Computed values

InGaNAs [P3m1] by DFT-PBE => formation enthalpy 0.22 eV atom⁻¹
ellisite (Tl$_{3}$AsS$_{3}$) by PET-OMAD-S (machine-learned potential) => formation enthalpy -0.28 eV atom⁻¹
SnSiO4 [P21] by PW91 (remark: doubtful: it includes the strain energy of another functional's geometry) => formation enthalpy -2.04 eV atom⁻¹
Ti2InN3 [P-3m1] by DFT-PBE (remark: doubtful: it includes the strain energy of another functional's geometry) => formation enthalpy -0.91 eV atom⁻¹
cubic vacancy-ordered double perovskite rubidium hexaiodostannate by revTPSS => formation enthalpy -1.04 eV atom⁻¹
ZrO2 [P42/nmc] by revPBE => formation enthalpy -3.28 eV atom⁻¹; vs experiment: ZrO2 (monoclinic, P21/c): formation enthalpy -258.1 kcal/mol
Mg2ZnCd3O6 [Cm] by DFT-PBEsol => formation enthalpy -1.65 eV atom⁻¹
ordered W$_{0.5}$Mo$_{0.5}$O$_{3}$ [P4mm, No. 99] by DFT-PBE (remark: doubtful: it includes the strain energy of another functional's geometry) => formation enthalpy -2.03 eV atom⁻¹
Sb$_{4}$SeS$_{2}$Te$_{3}$ [Cm, No. 8] by DFT-PBEsol => formation enthalpy -0.17 eV atom⁻¹
ordered AlAs$_{0.75}$P$_{0.25}$ [P$\bar{4}$3m, No. 215] by PBE+D3(BJ) => formation enthalpy -0.45 eV atom⁻¹
AgCuSn [I4/mmm, No. 139] by DFT-PBE => formation enthalpy 0.04 eV atom⁻¹
HP3-silicon disulfide by DFT-r2SCAN => formation enthalpy -0.77 eV atom⁻¹; vs experiment: SiS2 (Ibam): formation enthalpy -250.6 kJ/mol (298 K)
double perovskite cesium silver antimony chloride [Fm$\bar{3}$m, No. 225] by PET-OMAD-S (machine-learned potential) => formation enthalpy -1.34 eV atom⁻¹
GaAlNP [P3m1] by DFT-r2SCAN (remark: doubtful: it includes the strain energy of another functional's geometry) => formation enthalpy -0.49 eV atom⁻¹
tetragonal lanthanum dicarbide [I4/mmm, No. 139] by DFT-r2SCAN => formation enthalpy -0.41 eV atom⁻¹; vs experiment: formation enthalpy -17 kcal/mol (298 K)
GaBNP [R3m, No. 160] by PBE+D4 (remark: doubtful: it includes the strain energy of another functional's geometry) => formation enthalpy -0.50 eV atom⁻¹
scandium chloride, atomically thin sheet by DFT-PBEsol (remark: doubtful: it includes the strain energy of another functional's geometry) => formation enthalpy -2.21 eV atom⁻¹
Li$_{2}$AuP [P6$_{3}$/mmc, No. 194] by DFT-PBE => formation enthalpy -0.61 eV atom⁻¹
SnGeTi2O8 [P3] by WC (remark: doubtful: it includes the strain energy of another functional's geometry) => formation enthalpy -2.21 eV atom⁻¹
ordered Sc$_{0.75}$Al$_{0.25}$N [Pm$\bar{3}$m, No. 221] by DFT-r2SCAN => formation enthalpy -1.88 eV atom⁻¹
Sn$_{2}$PbSiGe$_{4}$ [Pm, No. 6] by PET-MAD-S 1.6 (machine-learned potential) => formation enthalpy 0.14 eV atom⁻¹
Na$_{4}$SiGeO$_{6}$ [Cm, No. 8] by DFT (LDA) (remark: doubtful: it includes the strain energy of another functional's geometry) => formation enthalpy -2.33 eV atom⁻¹
HfNb$_{3}$O$_{8}$ [Pmmm, No. 47] by DFT-r2SCAN (remark: doubtful: it includes the strain energy of another functional's geometry) => formation enthalpy -2.91 eV atom⁻¹
MgHgZn$_{3}$S$_{5}$ [R3m, No. 160] by DFT (LDA) (remark: doubtful: it includes the strain energy of another functional's geometry) => formation enthalpy -0.88 eV atom⁻¹